Task: estimate the r2SCAN result for the (301) MgMo2Si2 surface (space group #127).
Answer: work function 4.34 eV

Q: What does r2SCAN+rVV10 give for Sc2Te (space group #12)?
A: The density is 4.59 g/cm³, the energy above competing phases is 215 meV/atom, the cohesive energy is 4.36 eV/atom and the states at Fermi level is 0.70 per eV per atom.

Task: estimate the r2SCAN+D4 result for LiH2AsO4 (space group #33).
Answer: density 2.77 g/cm³ and energy above competing phases 18 meV/atom

Task: estimate the r2SCAN result for a neutral vacant C site (Va_C) in PaZrC2 (space group #166).
Answer: change of the net moment by a vacancy 0.00 μB

Task: estimate the r2SCAN result for K2BaLa2Ti4O13 (space group #139).
Answer: net magnetic moment 0.00 μB/atom

Task: estimate the r2SCAN+U+rVV10 result for K2MoO4 (space group Fd-3m).
Answer: computed band gap 5.05 eV

Q: What does r2SCAN+rVV10 give for Al3AsSe6 (space group #157)?
A: The density is 4.02 g/cm³, the energy above competing phases is 39 meV/atom and the cohesive energy is 3.79 eV/atom.

Q: What does r2SCAN give for CaFe3Ga2 (space group #191)?
A: The density is 6.08 g/cm³, the energy above competing phases is 199 meV/atom, the cohesive energy is 3.73 eV/atom and the states at Fermi level is 0.51 per eV per atom.

Task: estimate the r2SCAN result for the (114) TaGaAs surface (space group #139).
Answer: surface energy 1.40 J/m2

Q: What does r2SCAN give for Hf2Be17 (space group #166) (elements: metals)?
A: The energy of the cheapest swap of two unlike atoms is 3.90 eV.

Q: What does r2SCAN give for Pb3Ir4O14 (space group #166)?
A: The density is 10.28 g/cm³, the energy above competing phases is 8 meV/atom, the cohesive energy is 4.65 eV/atom and the states at Fermi level is 0.34 per eV per atom.

Q: What does PBEsol give for MgPd5Te4 (space group #5)?
A: The bulk modulus is 80 GPa.

Q: What does HSE06 give for Ag2BiIClF3 (space group #2)?
A: The computed least direct gap is 2.97 eV, the computed band gap with spin-orbit coupling is 2.84 eV, the density is 5.13 g/cm³ and the energy above competing phases is 35 meV/atom.

Q: What does r2SCAN give for the (11-20) ScCuSb surface (space group #160)?
A: The work function is 4.07 eV.

Task: estimate the r2SCAN result for the (111) BaFeO3 surface (space group #139).
Answer: work function 4.27 eV

Q: What does r2SCAN give for the (20-1) surface of Y4Ga2O9 (space group P21/c)?
A: The ionization energy is 5.51 eV.

Q: What does r2SCAN give for SnHPO3 (space group #12)?
A: The shear modulus is 8 GPa and the Young's modulus is 19 GPa.

Q: What does r2SCAN give for Ca5(PO4)3Br (space group #176)?
A: The hole self-trapping energy is 0.56 eV and the depth of the self-trapped hole's level is 1.81 eV.

Q: What does HSE06 give for La7Sc8ThO24 (space group #6)?
A: The computed band gap is 0.00 eV.

Task: estimate the r2SCAN result for WRe2C2 (space group #194).
Answer: volume 11.1 Å³/atom

Task: estimate the r2SCAN result for ordered Hf2.5Zr0.5S4 (space group #6).
Answer: bulk modulus 107 GPa

Q: What does r2SCAN+U give for Cu17Mg7O24 (space group Pmm2)?
A: The net magnetic moment is 0.02 μB/atom.

Q: What does r2SCAN give for Zr25Pd3Ge12 (space group #40)?
A: The net magnetic moment is 0.00 μB/atom.

Task: estimate the r2SCAN result for the (001) ordered Ba1.5Sr0.5Ge surface (space group #26).
Answer: surface energy 0.53 J/m2